| formula | system | theory | remark | log10 of the forward rate constant in s⁻¹ at 200 °C | log10 of the forward rate constant in s⁻¹ at 300 °C | log10 of the forward rate constant in s⁻¹ at 400 °C | 300 °C reverse rate constant per site at unit coverages, log10(k/s⁻¹) |
|---|---|---|---|---|---|---|---|
| cyclo[C(C(CH2)(CH3))CH(O)CHC(CH2)CHCH]* → cyclo[C(C(CH2)2)CH(O)CHC(CH2)CHCH]* + H* on Ru(0001) | - | harmonic transition-state theory on rev-vdW-DF2 | this method missed its lab check on barriers | 13.0 | 13.1 | 13.1 | 6.7 |
| splitting of cyclo[CH2CH2CH2CHCHCH] into cyclohexa-1,3-diene and atomic hydrogen on molybdenum (111) (all species adsorbed) | chd: 1,3-cyclohexadiene | harmonic transition-state theory on rev-vdW-DF2 | this method missed its lab check on barriers | 12.1 | 12.3 | 12.4 | 7.3 |
| hfac ligand transfer from SiHOC(CF3)(CHC(CF3)(O))* to the Rh(111) surface to give SiH* | hfac: hexafluoroacetylacetonate | harmonic transition-state theory on r2SCAN+rVV10//rev-vdW-DF2 | the same calculation in rev-vdW-DF2 missed its lab check on barriers; the slab's lower magnetic state isn't used | 5.7 | 7.0 | 7.9 | 8.5 |